Calculated properties

When the band of the Si-O stretch of OH bonded to Si (mixed with the motion of the slab's own bonds; the 2nd highest in wavenumber of 3 such; 3 modes per cell) at the reacting site after the step O-H* + O-Ru(C5H5)* → (O)2Ru* + CpH (earlier: RuCp2 binds at O-H and loses Cp as CpH) on a-SiO2 (4.1 OH/nm²) (slab model with a cell area of 1.5 nm²) is calculated with r2SCAN+rVV10 (remark: not checked against measurements; one small patch, and a learned potential made the glass; the product may have lower forms), the IR band intensity per simulation cell (electric field along the surface normal) is 42 km/mol.